Calculated properties

r2SCAN run on Pd₂Si [P6̄2m] finished: imaginary part of the interband dielectric function at 0.5 eV = 13, imaginary part of the interband dielectric function at 0.75 eV = 22, imaginary part of the interband dielectric function at 1 eV = 16, imaginary part of the interband dielectric function at 1.25 eV = 18, imaginary part of the interband dielectric function at 1.5 eV = 23, imaginary part of the interband dielectric function at 2 eV = 20
r2SCAN run on DyGa3 [R-3m] finished: imaginary part of the interband dielectric function at 0.5 eV = 104, imaginary part of the interband dielectric function at 0.75 eV = 73, imaginary part of the interband dielectric function at 1 eV = 49, imaginary part of the interband dielectric function at 1.25 eV = 50, imaginary part of the interband dielectric function at 1.5 eV = 50, imaginary part of the interband dielectric function at 2 eV = 34
r2SCAN run on Sr₃Ir₂In₃ [Cmcm] finished: imaginary part of the interband dielectric function at 3 eV = 9.1, imaginary part of the interband dielectric function at 5 eV = 3.2
r2SCAN run on MgPdIn4 [Cmcm] finished: imaginary part of the interband dielectric function at 3 eV = 8.4, imaginary part of the interband dielectric function at 5 eV = 3.8
r2SCAN run on Ti₃MnCu₂Al₃ [P6̄2m] finished: imaginary part of the interband dielectric function at 0.5 eV = 35, imaginary part of the interband dielectric function at 0.75 eV = 27, imaginary part of the interband dielectric function at 1 eV = 29, imaginary part of the interband dielectric function at 1.25 eV = 31, imaginary part of the interband dielectric function at 1.5 eV = 33, imaginary part of the interband dielectric function at 2 eV = 27
r2SCAN run on InGaS2 [I4/mcm] finished: imaginary part of the interband dielectric function at 0.5 eV = 8.0, imaginary part of the interband dielectric function at 0.75 eV = 14, imaginary part of the interband dielectric function at 1 eV = 8.6, imaginary part of the interband dielectric function at 1.25 eV = 5.3, imaginary part of the interband dielectric function at 1.5 eV = 3.8, imaginary part of the interband dielectric function at 2 eV = 2.5
r2SCAN run on W₂Ni₃Ir₄ [C2/m] finished: imaginary part of the interband dielectric function at 0.5 eV = 134, imaginary part of the interband dielectric function at 0.75 eV = 66, imaginary part of the interband dielectric function at 1 eV = 44, imaginary part of the interband dielectric function at 1.25 eV = 37, imaginary part of the interband dielectric function at 1.5 eV = 37, imaginary part of the interband dielectric function at 2 eV = 32
r2SCAN run on LaIr₂As₂ [P4/nmm] finished: imaginary part of the interband dielectric function at 0.5 eV = 51, imaginary part of the interband dielectric function at 0.75 eV = 21, imaginary part of the interband dielectric function at 1 eV = 17, imaginary part of the interband dielectric function at 1.25 eV = 19, imaginary part of the interband dielectric function at 1.5 eV = 20, imaginary part of the interband dielectric function at 2 eV = 17
r²SCAN+rVV10 run on Ba₅Cd₂Sb₅F [Cmcm] finished: imaginary part of the interband dielectric function at 3 eV = 16, imaginary part of the interband dielectric function at 5 eV = 6.0
r2SCAN run on Ca₃Au₂As [P3̄m1] finished: imaginary part of the interband dielectric function at 3 eV = 7.4, imaginary part of the interband dielectric function at 5 eV = 5.2
r2SCAN run on Ca₁₂Ag₆Al [Im3̄] finished: imaginary part of the interband dielectric function at 0.5 eV = 111, imaginary part of the interband dielectric function at 0.75 eV = 61, imaginary part of the interband dielectric function at 1 eV = 27, imaginary part of the interband dielectric function at 1.25 eV = 16, imaginary part of the interband dielectric function at 1.5 eV = 16, imaginary part of the interband dielectric function at 2 eV = 9.6
r2SCAN run on Sr₂Pt₇AlP₃ [I4̄m2] finished: imaginary part of the interband dielectric function at 0.5 eV = 46, imaginary part of the interband dielectric function at 0.75 eV = 39, imaginary part of the interband dielectric function at 1 eV = 37, imaginary part of the interband dielectric function at 1.25 eV = 31, imaginary part of the interband dielectric function at 1.5 eV = 29, imaginary part of the interband dielectric function at 2 eV = 19
r2SCAN run on SrPd₄In [F4̄3m] finished: imaginary part of the interband dielectric function at 3 eV = 7.8, imaginary part of the interband dielectric function at 5 eV = 6.0
r²SCAN+rVV10 run on Sn₃As [Pmm2] finished: imaginary part of the interband dielectric function at 3 eV = 12, imaginary part of the interband dielectric function at 5 eV = 6.1
r2SCAN run on Ag4Zn4In [I4/mmm] finished: imaginary part of the interband dielectric function at 3 eV = 8.7, imaginary part of the interband dielectric function at 5 eV = 3.0
r2SCAN run on TiNiB₄ [P6/mmm] finished: imaginary part of the interband dielectric function at 3 eV = 12, imaginary part of the interband dielectric function at 5 eV = 9.0